Ta2CrFe (space group Fm-3m) by r2SCAN meta-GGA -> net magnetic moment μ 0.00 μB per atom
cubic MgRhPdSb (space group #216) by r2SCAN meta-GGA -> shear modulus of elasticity 33.0 GPa, Young's modulus 91.4 GPa, Poisson coefficient 0.39, mass per unit volume 9.03 g/cm^3, bulk modulus 133 GPa, universal anisotropy index A^U 4.1
monoclinic Sc₆NS₅ (space group #12) by r2SCAN meta-GGA -> Sc 3d PDOS at EF (states/eV/Sc atom) 0.80, N 2p PDOS at EF (states/eV/N atom) 0.034, S 3p PDOS at EF (states/eV/S atom) 0.056
orthorhombic CH₅N₃ (space group #19) by r2SCAN+rVV10 -> electron effective mass 0.97 m_e